Calculated properties

At the B2GP-PLYP-D3(BJ)//ωB97X-D3(BJ) level, the gas-phase dissociative ionization e⁻ + CuCl(NH3) → CuCl⁺ + NH3 + 2 e⁻ (remark: not checked against measurements) shows an Eth (thermochemical, 0 K) of 11.98 eV. According to B2GP-PLYP-D3(BJ)//ωB97X-D3(BJ), the gas-phase dissociative ionization e⁻ + RuCp(SiH3)(CO)2 → RuCp(CO)2 + SiH3⁺ + 2 e⁻ (remark: not checked against measurements) has an Eth (thermochemical, 0 K) of 11.36 eV. According to B2GP-PLYP-D3(BJ)//ωB97X-D3(BJ), the gas-phase dissociative ionization e⁻ + MeCpH → C5H5⁺ (SMILES [C]1=CC=CC1) + CH3 + 2 e⁻ (parent molecule: 1-methylcyclopentadiene) (remark: this method's mean absolute error is over its lab check's limit; a ground state's spin is unsure) has an Eth (thermochemical, 0 K) of 12.83 eV. According to ωB97M-V//ωB97X-D3(BJ), the electron-attachment-induced cleavage of vapor-phase OsO₂ into neutral OsO and the atomic oxygen anion (remark: not checked against measurements; a ground state's spin is unsure; spin-contaminated; lacks the spin-orbit correction) has an Eth (thermochemical, 0 K) of 4.87 eV.